compound & case & functional & remark & result \\
\hline
CH2CHCH2 adspecies on the Si termination of NiSi2(111) & - & rev-vdW-DF2 & this method missed its lab check & ΔE_form (ref. CH4(g) and H2(g)) 2.20 eV \\
one F atom replacing one O atom in a-InGaZnO4 cooled at a rate of 270 K ps⁻¹ & mean over 3 sites with 1 In + 1 Ga + 1 Zn around the defect's anion, Fermi level at the conduction band minimum, against ½F2 and ½O2 & hybrid DFT (HSE06) & a learned potential made the glass; not checked against measurements & formation energy in charge state +1 -0.57 eV \\
one added water molecule (whole or as two hydroxyls) in amorphous In-Zn oxide (In:Zn = 5:1) & at a site beside a void where it rests at charge 0 as two hydroxyls, with O bonded to In at 2.17 Å, In at 2.30 Å, In at 2.34 Å, and O bonded to In at 2.17 Å, In at 2.32 Å, In at 2.58 Å, Fermi level at the conduction band minimum, against water vapour & HISS & a learned potential made the glass; not checked against measurements, and a related check on crystals missed; without dispersion; one site in one model & formation energy in charge state 0 -1.26 eV \\
AlH3Cl on Al/Ir-terminated IrAl(110) & - & rev-vdW-DF2 & this method missed its lab check; a bond is so stretched that an adsorbate may be little more than its pieces & formation energy with Al(s), HCl(g) and H2(g) as reference states -3.79 eV \\